Computed values

r2SCAN+D3(BJ)-ATM predicts that zirconium tantalum carbide (Zr2TaC2) (C2/c, #15) has a formation energy of -0.87 eV per atom.
optB88-vdW gives CO2 (P42/mnm) a formation energy of -1.43 eV per atom.
PET-OMAD-S (machine-learned potential) predicts that Cd5Zn2Se3Te4 (R3m) has a formation energy of -0.46 eV per atom.
r²SCAN gives intermetallic NbAu2 (Fd-3m, #227) a formation energy of 0.33 eV per atom.
PBEsol gives SnGe2SeTe2 (I4/mmm, #139) a formation energy of -0.20 eV per atom.
r²SCAN gives ordered In0.4Ga0.2Al0.4As (I-4m2, #119) a formation energy of -0.48 eV per atom.
r²SCAN gives Co4P4Se3S (R3) a formation energy of -0.48 eV per atom.
PBEsol gives Hf3ZrIn2C2 (P-3m1) (P-3m1 order with 0% unlike pairs) a formation energy of -0.78 eV per atom.